Q: What does DFT (r2SCAN) give for Ta at the Hf position paired with Al at the Hf position in hafnium zirconium oxide (HfZrO4) in Pc, No. 7 (polar o-phase, (001) planes stacked Hf/Zr/Hf/Zr, q = 0) (remark: such values missed their lab check, which had only other elements)?
A: The Zr 3d E_B(defective) − E_B(pristine) in the initial-state picture for an atom 4.5 Å from the defect centre is -0.08 eV and the Zr 3d E_B(defective) − E_B(pristine) in the initial-state picture for an atom 5.0 Å from the defect centre is 0.15 eV.